| Crystal | Symmetry | System | Functional | Remark | Result |
|---|---|---|---|---|---|
| m-HfO2 | - | boron on the hafnium site (B_Hf) | r²SCAN with HSE06 band edges | this method missed its lab check | q_max (stable charge states) 3 e; q_min (lowest stable charge state) -1 e |
| wurtzite CdS | P63mc | interstitial B | HSE06 | a lower state may be missing; this method missed its lab check | q_max (stable charge states) 3 e; q_min (lowest stable charge state) 0.00 e |
| ZnSe | - | indium on the zinc site (In_Zn) | HSE06 | this method missed its lab check | q_max (stable charge states) 1 e; q_min (lowest stable charge state) 0.00 e |
| CuAu-ordered GaAlAs2 | P-4m2 | lead on the aluminum site (Pb_Al), ordered alloy | DD-RSH-CAM | this method missed its lab check | q_max (stable charge states) 1 e; q_min (lowest stable charge state) -1 e |
| beta-MoSi2 | P6222 | interstitial Ta | DD-RSH-CAM | a lower state may be missing; the guest may have taken a host atom's site; a further charge may be stable; this method missed its lab check | q_max (stable charge states) 1 e; q_min (lowest stable charge state) -1 e |
| Ge | - | indium substitutional (In_Ge) | r²SCAN with HSE06 band edges | this method missed its lab check | q_max (stable charge states) 0.00 e; q_min (lowest stable charge state) -1 e |
| B-Ta2O5 | C2/c | cerium on the tantalum site (Ce_Ta) | DD-RSH-CAM | a further charge may be stable; not checked against measurements | q_max (stable charge states) 1 e; q_min (lowest stable charge state) -2 e |
| Al2SbAs | P-4m2 | interstitial magnesium (Mg_i), ordered alloy | r²SCAN+rVV10 with HSE06 band edges | a lower state may be missing; a further charge may be stable | q_max (stable charge states) 2 e; q_min (lowest stable charge state) 0.00 e |
| monoclinic ZrO2 | P21/c | vanadium (V, which isn't a vacancy) on Zr's site | DD-RSH-CAM | this method missed its lab check | q_max (stable charge states) 1 e; q_min (lowest stable charge state) -2 e |
| 2H-WS2 | - | sodium on the tungsten site (Na_W) | r²SCAN+rVV10 with HSE06 band edges | - | q_max (stable charge states) 0.00 e |
| gamma-InSe | R3m | iodine on the selenium site (I_Se), substitutional site 3a, coordination number 3 with In ligands, mean bond length at the site 2.65 Å | DD-RSH-CAM | this method missed its lab check | q_max (stable charge states) 1 e; q_min (lowest stable charge state) 0.00 e |
| trigonal YOF | - | interstitial boron (B_i) | r²SCAN with HSE06 band edges | a lower state may be missing | q_max (stable charge states) 3 e; q_min (lowest stable charge state) -3 e |
| rutile SnO2 | - | hydrogen on the oxygen site (H_O) | r²SCAN with HSE06 band edges | a further charge may be stable; this method missed its lab check | q_max (stable charge states) 1 e; q_min (lowest stable charge state) 0.00 e |
| tetragonal BaTiO3 | - | interstitial carbon (C_i) | r²SCAN with HSE06 band edges | the perfect host is probably unstable at 0 K; a lower state may be missing | q_max (stable charge states) 4 e |
| InP | - | interstitial chlorine (Cl_i) | DD-RSH-CAM | a lower state may be missing; this method missed its lab check | q_max (stable charge states) 1 e; q_min (lowest stable charge state) -1 e |
| GeAsSe | Pnna | interstitial ruthenium (Ru_i) | HSE06 | a lower state may be missing; a further charge may be stable; this method missed its lab check | q_max (stable charge states) 2 e |
| GaSb | - | hydrogen on the antimony site (H_Sb) | HSE06 | a charge may not be stable; a further charge may be stable | q_max (stable charge states) 2 e |
| Pb2ZrTiO6 | R3m | Si on Pb's site, on the 3a site with 9 O neighbours at a mean 2.77 Å | DD-RSH-CAM | - | q_max (stable charge states) 2 e; q_min (lowest stable charge state) 0.00 e |
| HfZrO4 | P-1 | arsenic on the oxygen site (As_O), ordered alloy, Wyckoff 2i, site environment 1 Hf + 2 Zr + 1 O, d_avg = 2.20 Å | HSE06 | a further charge may be stable; not checked against measurements | q_max (stable charge states) 5 e; q_min (lowest stable charge state) -1 e |
| GaAl7N8 | Cm | beryllium on the gallium site (Be_Ga), ordered alloy | HSE06 | a further charge may be stable; not checked against measurements | q_max (stable charge states) 0.00 e; q_min (lowest stable charge state) -1 e |
| 2H-WSe2 | - | interstitial manganese (Mn_i) | r²SCAN+rVV10 with HSE06 band edges | a lower state may be missing; a further charge may be stable | q_max (stable charge states) 2 e |
| anatase TiO2 | I41/amd | Ir on Ti's site | r²SCAN with HSE06 band edges | the carriers may be the host's own; a charge may not be stable | q_max (stable charge states) 5 e |
| GeSi3 | P-4m2 | antimony on the germanium site (Sb_Ge), ordered alloy | r²SCAN with HSE06 band edges | a further charge may be stable; this method missed its lab check | q_max (stable charge states) 1 e; q_min (lowest stable charge state) 0.00 e |
| ferroelectric LiTaO3 | R3c | Zr on Ta's site | DD-RSH-CAM | a further charge may be stable; this method missed its lab check | q_max (stable charge states) 3 e; q_min (lowest stable charge state) -1 e |
| α-quartz GeO2 | P3121 | interstitial magnesium (Mg_i) | HSE06 | a further charge may be stable; a lower state may be missing; this method missed its lab check | q_max (stable charge states) 2 e; q_min (lowest stable charge state) 0.00 e |
| hexagonal BN | - | carbon on the boron site (C_B) | r²SCAN+rVV10 with HSE06 band edges | this method missed its lab check | q_max (stable charge states) 1 e; q_min (lowest stable charge state) -1 e |
| Al7BN8 | Cm | hafnium on the aluminum site (Hf_Al), atomically ordered alloy, substitution at the 4b Wyckoff site, 4 neighbouring N atoms, average site–N distance 1.90 Å | r²SCAN with HSE06 band edges | a lower state may be missing; this method missed its lab check | q_max (stable charge states) 1 e; q_min (lowest stable charge state) -1 e |
| ZrSiO4 | I41/amd | Sb on Zr's site | DD-RSH-CAM | this method missed its lab check | q_max (stable charge states) 1 e; q_min (lowest stable charge state) -1 e |
| YAl3N4 | Cm | molybdenum on the yttrium site (Mo_Y), ordered alloy | r²SCAN with HSE06 band edges | - | q_max (stable charge states) 3 e; q_min (lowest stable charge state) 0.00 e |
| AlN | - | interstitial lithium (Li_i) | r²SCAN with HSE06 band edges | a lower state may be missing; a further charge may be stable | q_max (stable charge states) 1 e; q_min (lowest stable charge state) 0.00 e |
| 2H-MoTe2 | P63/mmc | interstitial phosphorus (P_i) | DD-RSH-CAM | a lower state may be missing; this method missed its lab check | q_max (stable charge states) 1 e; q_min (lowest stable charge state) 0.00 e |
| CaF2 | Fm-3m | interstitial Na | HSE06 | a lower state may be missing; the carriers may be the host's own; a further charge may be stable; this method missed its lab check | q_max (stable charge states) 1 e; q_min (lowest stable charge state) 0.00 e |